HSE06+D3 run on AlInS₂Se in Cmc2₁, sheet, 1L nanosheet finished: ionization energy = 7.36 eV
r2SCAN run on Ti₄As₃ in I4̄3d, Ga on the As site, 1/12 substitution finished: unit-cell edge length a = 7.668 angstrom, avg. dopant–NN distance (8 neighbors) = 2.679 angstrom, change in cell volume per atom = -0.008 %